Computed values

Mg₃SrSiN₄ (Cm) / HSE06 / computed minimum direct energy gap: 3.09 eV / computed band gap with SOC: 3.07 eV / crystal density: 3.61 g/cm3 / E_compound − E_competing phases: 105 meV per atom; vs observed: Mg3SrSiN4 (tetragonal, UCr4C4-type, I41/a): optical gap 3.9 eV